Simulation summary

Q: What does r2SCAN+rVV10 give for Sr3OI3Cl [P-1] (temperature: 300)?
A: The lattice contribution to the thermal conductivity at 300 K, maximized over direction (Boltzmann equation, r2SCAN functional) is 0.60 W/(m·K), the average LTC at 300 K excluding isotope scattering, from r2SCAN Boltzmann transport calculations is 0.51 W/(m·K), the relative weight of four-phonon processes in the scattering of heat-conducting phonons at 300 K (r2SCAN Boltzmann transport) is 17 % and the mean free path above which phonons carry half of the heat at 300 K (Boltzmann transport, r²SCAN) is 5.2 nm.